Simulation summary

r2SCAN+SOC gives electron carriers in sulvanite-type copper tantalum selenide a Seebeck coefficient at 300 K and a carrier concentration of 1e+18 cm⁻³ of -628 uV/K, a Seebeck coefficient at 300 K and a carrier concentration of 1e+19 cm⁻³ of -430 uV/K, a Seebeck coefficient at 300 K and a carrier concentration of 1e+20 cm⁻³ of -235 uV/K and a Seebeck coefficient at 300 K and a carrier concentration of 1e+21 cm⁻³ of -76 uV/K. HSE06 gives electron carriers in TmTlSe<sub>2</sub> [R-3m] a Seebeck coefficient at 300 K and a carrier concentration of 1e+18 cm⁻³ of -588 uV/K, a Seebeck coefficient at 300 K and a carrier concentration of 1e+19 cm⁻³ of -390 uV/K, a Seebeck coefficient at 300 K and a carrier concentration of 1e+20 cm⁻³ of -196 uV/K and a Seebeck coefficient at 300 K and a carrier concentration of 1e+21 cm⁻³ of -52 uV/K. r2SCAN+SOC gives electrons in AuRhS2 [R-3m] (remark: The undoped crystal's own electrons and holes change the coefficient by 10 μV/K or more up to 10¹⁹ per cm³ at 900 K, and the second set's often at heavier doping and lower temperature too. Those values hang on the gap, and on giving electrons and holes the same relaxation time. r2SCAN usually makes a gap too narrow. HSE06 gives these bands a gap of 1.53 eV) a Seebeck coefficient at 300 K and a carrier concentration of 1e+18 cm⁻³ of -528 uV/K, a Seebeck coefficient at 300 K and a carrier concentration of 1e+19 cm⁻³ of -332 uV/K, a Seebeck coefficient at 300 K and a carrier concentration of 1e+20 cm⁻³ of -151 uV/K and a Seebeck coefficient at 300 K and a carrier concentration of 1e+21 cm⁻³ of -43 uV/K. r2SCAN+SOC predicts that p-type carriers in double perovskite TaAlCa<sub>2</sub>O<sub>6</sub> has a Seebeck coefficient at 300 K and a carrier concentration of 1e+18 cm⁻³ of 784 uV/K, a Seebeck coefficient at 300 K and a carrier concentration of 1e+19 cm⁻³ of 586 uV/K, a Seebeck coefficient at 300 K and a carrier concentration of 1e+20 cm⁻³ of 388 uV/K and a Seebeck coefficient at 300 K and a carrier concentration of 1e+21 cm⁻³ of 198 uV/K. r2SCAN+SOC gives holes in ZnGeN2 [P21/c] a Seebeck coefficient at 300 K and a carrier concentration of 1e+18 cm⁻³ of 627 uV/K, a Seebeck coefficient at 300 K and a carrier concentration of 1e+19 cm⁻³ of 429 uV/K, a Seebeck coefficient at 300 K and a carrier concentration of 1e+20 cm⁻³ of 236 uV/K and a Seebeck coefficient at 300 K and a carrier concentration of 1e+21 cm⁻³ of 84 uV/K. HSE06+SOC gives p-type carriers in Mg<sub>2</sub>SrSb<sub>2</sub> [P-3m1] a Seebeck coefficient at 300 K and a carrier concentration of 1e+18 cm⁻³ of 430 uV/K, a Seebeck coefficient at 300 K and a carrier concentration of 1e+19 cm⁻³ of 236 uV/K, a Seebeck coefficient at 300 K and a carrier concentration of 1e+20 cm⁻³ of 83 uV/K and a Seebeck coefficient at 300 K and a carrier concentration of 1e+21 cm⁻³ of 23 uV/K. r2SCAN+SOC gives p-type carriers in phosphorus [P-3m1] (remark: The undoped crystal's own electrons and holes change the coefficient by 10 μV/K or more up to 10¹⁹ per cm³ at 600 K and up to 10²⁰ at 900 K, and the second set's often at heavier doping and lower temperature too. Those values, of which some even have their sign reversed, hang on the gap, and on giving electrons and holes the same relaxation time. r2SCAN usually makes a gap too narrow. HSE06 gives these bands a gap of 0.81 eV) a Seebeck coefficient at 300 K and a carrier concentration of 1e+18 cm⁻³ of 548 uV/K, a Seebeck coefficient at 300 K and a carrier concentration of 1e+19 cm⁻³ of 359 uV/K, a Seebeck coefficient at 300 K and a carrier concentration of 1e+20 cm⁻³ of 165 uV/K and a Seebeck coefficient at 300 K and a carrier concentration of 1e+21 cm⁻³ of 31 uV/K. r2SCAN+SOC predicts that holes in Cu2ZnGeTe4 [I-42m] (remark: The undoped crystal's own electrons and holes change the coefficient by 10 μV/K or more up to 10²⁰ per cm³ at 300 K, up to 10²⁰ at 600 K and up to 10²⁰ at 900 K, and the second set's often at heavier doping and lower temperature too. Those values, of which some even have their sign reversed, hang on the overlap, and on giving electrons and holes the same relaxation time. r2SCAN can close a real gap. HSE06 gives these bands a gap of 0.22 eV) has a Seebeck coefficient at 300 K and a carrier concentration of 1e+18 cm⁻³ of -5 uV/K, a Seebeck coefficient at 300 K and a carrier concentration of 1e+19 cm⁻³ of -3 uV/K, a Seebeck coefficient at 300 K and a carrier concentration of 1e+20 cm⁻³ of 19 uV/K and a Seebeck coefficient at 300 K and a carrier concentration of 1e+21 cm⁻³ of 34 uV/K. r2SCAN+SOC predicts that electrons in TbVO4 [I41/amd] has a Seebeck coefficient at 300 K and a carrier concentration of 1e+18 cm⁻³ of -514 uV/K, a Seebeck coefficient at 300 K and a carrier concentration of 1e+19 cm⁻³ of -318 uV/K, a Seebeck coefficient at 300 K and a carrier concentration of 1e+20 cm⁻³ of -139 uV/K and a Seebeck coefficient at 300 K and a carrier concentration of 1e+21 cm⁻³ of -37 uV/K. r2SCAN+SOC predicts that electron carriers in rock salt scandium arsenide (remark: The undoped crystal's own electrons and holes change the coefficient by 10 μV/K or more up to 10²¹ per cm³ at 300 K, up to 10²¹ at 600 K and up to 10²¹ at 900 K, and the second set's often at heavier doping and lower temperature too. Those values hang on the overlap, and on giving electrons and holes the same relaxation time. r2SCAN can close a real gap. HSE06 gives these bands no gap) has a Seebeck coefficient at 300 K and a carrier concentration of 1e+18 cm⁻³ of -5 uV/K, a Seebeck coefficient at 300 K and a carrier concentration of 1e+19 cm⁻³ of -5 uV/K, a Seebeck coefficient at 300 K and a carrier concentration of 1e+20 cm⁻³ of -5 uV/K and a Seebeck coefficient at 300 K and a carrier concentration of 1e+21 cm⁻³ of -8 uV/K. r2SCAN+SOC gives electron carriers in tritin tetroxide [P2<sub>1</sub>/c] a Seebeck coefficient at 300 K and a carrier concentration of 1e+18 cm⁻³ of -498 uV/K, a Seebeck coefficient at 300 K and a carrier concentration of 1e+19 cm⁻³ of -302 uV/K, a Seebeck coefficient at 300 K and a carrier concentration of 1e+20 cm⁻³ of -124 uV/K and a Seebeck coefficient at 300 K and a carrier concentration of 1e+21 cm⁻³ of -26 uV/K. r2SCAN+SOC gives electron carriers in AlY<sub>3</sub>O<sub>6</sub> [R-3] a Seebeck coefficient at 300 K and a carrier concentration of 1e+18 cm⁻³ of -688 uV/K, a Seebeck coefficient at 300 K and a carrier concentration of 1e+19 cm⁻³ of -490 uV/K, a Seebeck coefficient at 300 K and a carrier concentration of 1e+20 cm⁻³ of -296 uV/K and a Seebeck coefficient at 300 K and a carrier concentration of 1e+21 cm⁻³ of -125 uV/K. HSE06+SOC gives holes in Ag3Sc3TiS8 [R-3m] a Seebeck coefficient at 300 K and a carrier concentration of 1e+18 cm⁻³ of 514 uV/K, a Seebeck coefficient at 300 K and a carrier concentration of 1e+19 cm⁻³ of 328 uV/K, a Seebeck coefficient at 300 K and a carrier concentration of 1e+20 cm⁻³ of 191 uV/K and a Seebeck coefficient at 300 K and a carrier concentration of 1e+21 cm⁻³ of 73 uV/K. r2SCAN+SOC gives p-type carriers in rhombohedral boron monosulfide a Seebeck coefficient at 300 K and a carrier concentration of 1e+18 cm⁻³ of 480 uV/K, a Seebeck coefficient at 300 K and a carrier concentration of 1e+19 cm⁻³ of 284 uV/K, a Seebeck coefficient at 300 K and a carrier concentration of 1e+20 cm⁻³ of 111 uV/K and a Seebeck coefficient at 300 K and a carrier concentration of 1e+21 cm⁻³ of 25 uV/K. r2SCAN+SOC gives electron carriers in Cu<sub>3</sub>K<sub>3</sub>As<sub>2</sub> [R-3m] a Seebeck coefficient at 300 K and a carrier concentration of 1e+18 cm⁻³ of -533 uV/K, a Seebeck coefficient at 300 K and a carrier concentration of 1e+19 cm⁻³ of -337 uV/K, a Seebeck coefficient at 300 K and a carrier concentration of 1e+20 cm⁻³ of -156 uV/K and a Seebeck coefficient at 300 K and a carrier concentration of 1e+21 cm⁻³ of -48 uV/K. r2SCAN+SOC gives p-type carriers in ZnMg<sub>2</sub>Se<sub>2</sub>S [Cmc2<sub>1</sub>] a Seebeck coefficient at 300 K and a carrier concentration of 1e+18 cm⁻³ of 536 uV/K, a Seebeck coefficient at 300 K and a carrier concentration of 1e+19 cm⁻³ of 342 uV/K, a Seebeck coefficient at 300 K and a carrier concentration of 1e+20 cm⁻³ of 174 uV/K and a Seebeck coefficient at 300 K and a carrier concentration of 1e+21 cm⁻³ of 62 uV/K.